Simulation summary

Calculations on a Pt-for-Si substitution in β-Si3N4 (charge -3, spin 1/2, about C1 symmetry, nucleus: N with 2 Si at 1.64 to 1.67 Å and 1 Pt at 2.00 Å, 2.0 Å from the atom with the most spin) with r2SCAN on HSE06 geometries yield an e²Qq/h (¹⁴N) of -1.86 MHz and a local spin population from Voronoi analysis of 0.036 electrons.